Computed values

Crystal & Space group & Method & Remark & Enthalpy of formation [eV per atom] \\
\hline
AgAu6LiZn4 & I4/mmm & AM05 & doubtful: it includes the strain energy of another functional's geometry & -0.24 \\